- monoclinic HfO2 (P21/c), Ta incorporated on the Hf sublattice neighboring Sn incorporated on the Hf sublattice (Ta(Hf)–Sn(Hf)), defect charge 0, electron spin 1/2, point symmetry ~C1: HSE06 (remark: this charge is never the stable one) spin population summed over all Hf atoms 0.06 electrons, spin population summed over all O atoms 0.47 electrons, spin population summed over all Sn atoms 0.38 electrons, spin population summed over all Ta atoms 0.09 electrons
- HfSiO4 (I41/amd), Si vacancy neighboring Ti incorporated on the Hf sublattice (V(Si)–Ti(Hf)), Q = -3, S = 1/2, point group ~Cs: HSE06 spin population summed over all Hf atoms -0.01 electrons, spin population summed over all O atoms 1.00 electrons, spin population summed over all Si atoms 0.01 electrons, spin population summed over all Ti atoms 0.00 electrons
- monoclinic ZrO2 (P21/c), Hf on Zr's site next to Ti on Zr's site, charge -1, spin 1/2, about C1 symmetry: DD-PBE0 on HSE06 geometries spin population summed over all Hf atoms 0.00 electrons, spin population summed over all O atoms 0.08 electrons, spin population summed over all Ti atoms 0.90 electrons, spin population summed over all Zr atoms 0.03 electrons
- ordered Hf0.5Zr0.5O2 (Pc), Sc incorporated on the Hf sublattice (Sc(Hf)), polar o-phase, layer-ordered Hf/Zr (alternating (001) planes), q = +1, S = 1 state, quasi-C1 symmetry: PBEsol on HSE06 geometries (remark: a lower, rearranged state exists) spin population summed over all Hf atoms -0.02 electrons, spin population summed over all O atoms 2.08 electrons, spin population summed over all Sc atoms -0.02 electrons, spin population summed over all Zr atoms -0.04 electrons